DFT results

ordered In<sub>0.5</sub>Ga<sub>0.5</sub>As(11-20) in P3m1, #156, film 6.2 angstroms in thickness by PBEsol -> surface energy σ 0.53 J/m²